compound	functional	remark	defect formation energy at the boundary minus that of the same defect in bulk RuAl [eV]
diffusion of the substitutional W–Ru-vacancy pair along the Σ3 (112)[1-10] STGB of CsCl-type RuAl	GGA-PBEsol	not checked against measurements; the defect's lowest form includes an antisite, and might come apart	-1.38